Task: estimate the LAK on r2SCAN geometries result for an In atom (bonded to 6 O; 3.71 Å from the defect) at an O vacancy holding one H (charge +1; as H on metal; the missing O was bonded to 1 In, 1 Ga and 2 Zn; nearest metals Ga at 2.0 Å, Zn at 2.2 Å, Zn at 2.4 Å, In at 3.0 Å and Ga at 3.1 Å) in a-InGaZnO4 (remark: such values missed their lab check, which had only other elements; a learned potential made the glass).
Answer: indium-115 quadrupolar coupling C_Q -152 MHz